MgZn3O4 (R3m), +1% uniaxial strain along [1-100] by PBEsol → lattice parameter a 3.249 angstrom, lattice constant c 31.43 angstrom, volumetric mass density 4.969 g/cm³, mean nearest-neighbor separation 1.973 angstrom, minimum first-shell distance around Mg 1.965 angstrom, largest Mg–ligand distance in the first coordination shell 1.978 angstrom